* AgNi2Sn (P4/mmm, No. 123): DFT (LDA) cell volume per atom 14 Å^3/atom
* VTaCSe2 (P3m1, No. 156), +1.5% biaxial strain in the (11-20) plane: LDA (VWN) theoretical band gap 0.0 eV
* delta-tungsten mononitride (P-6m2, No. 187), +2% biaxial strain in the (10-10) plane, other dimensions held: SevenNet-0 (machine-learned potential) strain-induced change in total energy 22.04 meV atom⁻¹, average of the two in-plane principal stresses (tension taken as positive) 16.24 GPa
* V7Mo (I4/mmm, No. 139): DFT-r2SCAN theoretical band gap 0.0 eV
* Rb2CaZnF6 (Fm-3m, No. 225), on the lattice of Rb2CaCdF6: AK13 relative permittivity εr (electronic contribution, averaged over directions) 1.981, static refractive index n(0) averaged over directions 1.407, Δn (ne − no) 0.000
* Rb3InH6 (Fm-3m): TASK me* 0.40 mₑ
* NaC2O2 (C2/m, No. 12): DFT-PBEsol me* 2.60 mₑ
* MgTl2Se4 (R-3m, No. 166): rVV10 formation energy per atom -0.4 eV/atom
* YTi2N3 (I4/mmm, No. 139), at 6 GPa: DFT-r2SCAN (remark: without LO-TO splitting) highest Γ-point phonon frequency 627 cm⁻¹
* ZrRuZnIn (F-43m, No. 216): DFT-HSE06 mean density of states in a window of roughly ±0.2 eV centred on EF 0.726 states/eV per atom, average vF 3.674 10⁵ m/s
* Ti4ZnPd (Cmmm, No. 65): DFT-r2SCAN formation energy per atom -0.3 eV/atom
* bismuth(III) oxyiodide (C2/m, No. 12): r²SCAN+D3(BJ) theoretical band gap 1.7 eV [expt.: BiOI (P4/nmm): band gap 1.77 eV]
* SrNiSn2Si (I4mm, No. 107): DFT-PBEsol bulk modulus B 75 GPa
* In2Al3PAs4 (I-4m2, No. 119), at 8 GPa: DFT-r2SCAN ΔV/V0 -8.832 %
* Nb8AsP7 (Cmm2), +0.8% biaxial strain in the (010) plane: DFT-r2SCAN theoretical band gap 0.0 eV
* Mg2GeSe4 (Fd-3m, No. 227): DFT-PBEsol longitudinal sound velocity vl (polycrystalline) 4.421 km/s, polycrystalline shear wave velocity 2.209 km/s, θD^el 260.1 K
* AlB3AsSb3 (Pmm2): DFT-r2SCAN theoretical Eg^dir 0.732 eV
* BeCdSi2P4 (I-4, No. 82): DFT-PBEsol static dielectric constant ε0 12
* K3Ta2BiO9 (P-3m1, No. 164), +0.75% biaxial strain in the (0001) plane: DFT-r2SCAN cell volume per atom 13 Å^3/atom
* RuNiZn2 (P4/mmm): DFT-PBEsol (remark: without LO-TO splitting) highest Γ-point phonon frequency 250 cm⁻¹
* melonite (nickel ditelluride): DFT-HSE06 mean density of states in a window of roughly ±0.2 eV centred on EF 0.420 states/eV per atom, average vF 6.190 10⁵ m/s
* bismuth oxyselenide (I4/mmm, No. 139), +1.2% shear strain between [100] and [001]: PET-OMat-S (machine-learned potential) strain-induced change in total energy 0.080 meV atom⁻¹, shear stress 0.101 GPa
* Sc2GaAl (Fm-3m): DFT-PBEsol lowest q = 0 optical phonon frequency ν_opt (minus sign if imaginary) 184.5 cm⁻¹
* Na2HfBr2I4 (C2/m, No. 12): DFT-HSE06 Na-site bond length averaged over the 5 nearest neighbours 3.200 Å